DFT results

- C2H4/Ti(0001), clean surface, intact molecule, surface coverage 0.84 nm^-2: r2SCAN+rVV10 (remark: the slab's magnetism is unchecked; the slab's magnetism is probably much exaggerated; at best metastable, as a reacted form is lower in r2SCAN+rVV10; some Bader basins are ill defined) adsorbate net charge from Bader analysis -1.25 e
- HfH(cyclo[CCHCHCHCH])Cl adsorbed on Hf/N-terminated HfN(100): rev-vdW-DF2 q_ads (Bader) -0.77 e, work function change upon adsorption at one adsorbate per 1.03 nm² 0.43 eV, highest unscaled harmonic adsorbate frequency ω_max 3127 cm^-1
- CH3 adsorbed on CO-precovered Ru(0001) with 5.9 CO per nm², slab area 1.02 × 10⁻¹⁴ cm² per cell: rev-vdW-DF2 q_ads (Bader) -0.24 e, Δφ on adsorption -0.21 eV, highest unscaled harmonic adsorbate frequency ω_max 2804 cm^-1
- OH on I/Mo(110) at an I precoverage of 6.2 atoms/nm², slab area 1.12 × 10⁻¹⁴ cm² per cell: rev-vdW-DF2 q_ads (Bader) -0.63 e, Δφ on adsorption -0.13 eV, highest unscaled harmonic adsorbate frequency ω_max 3581 cm^-1